Simulation summary

Co3Si in Pmmn, #59
functional: PBEsol+SOC
net spin moment: 0.8 μB/atom

Fe6Ga(10-11) in R-3m, #166, thickness t = 10.2 Å
functional: DFT (PBEsol)
net spin moment: 2.0 μB/atom

ordered Sr2Pd3ZnAl3.5Ga0.5 in I-42m, #121
functional: DFT (PBEsol)
E_f: -0.6 eV/atom

ZrCo3Si2 in C2/m, #12, neutral Si-site vacancy (V_Si) (7-fold site), supercell size: 36 atoms
functional: DFT (r2SCAN)
remark: doubtful: the cells may be in different spin or electronic states, so their differences needn't come from the stated change
density of states within about 0.4 eV of the Fermi energy: 0.649 states/eV per atom

LaF2I in R-3m, #166, neutral I-site vacancy (V_I), 32 atoms per supercell, pure elements as reference
functional: SevenNet-0+D3(BJ) (machine-learned potential)
ΔE_f: 2.9 eV

GaAl2B2N5 in Imm2, #44
functional: sX-LDA
calculated minimum direct energy gap: 3.849 eV

Ti2Rh3Cu in P-3m1, neutral Rh vacancy (next to 3 Cu, 6 Rh and 5 Ti), 36-atom cell, from the pure elements
functional: MACE-MPA-0 (machine-learned potential)
ΔE_f: 1.8 eV

HfTiC2 in R3m, Mn substituting for Ti (site 1 of 4), 25% Mn
functional: DFT (r2SCAN)
lattice constant a: 3.179 angstrom
lattice parameter c: 61.14 angstrom
mean dopant–neighbour distance over the 6 closest atoms: 2.136 angstrom
volume change per atom: -1.646 %

HfPt2Au in P4/mmm, #123
functional: r²SCAN+SOC
E_f: -0.9 eV/atom

In5N3P2 in Cm, #8, Pb replacing In (Pb_In) (site 3 of 5), on 1 of 15 sublattice sites
functional: BEEF-vdW
density of states within about 0.4 eV of the Fermi energy: 0.114 states/eV per atom

ordered ZnS0.5Se0.25Te0.25 in Pmm2, #25, neutral antisite Se on the S sublattice (Se_S), 32 atoms per supercell, pure elements as reference
functional: PET-OMat-S (machine-learned potential)
ΔE_f: 0.1 eV

NaLa2TlTe4 in P2/m, #10, Co replacing Tl (Co_Tl), on 1 of 4 sublattice sites
functional: r²SCAN+rVV10
total spin moment m_s of the cell: 2 Bohr magnetons
maximum local spin moment: 1.896 Bohr magnetons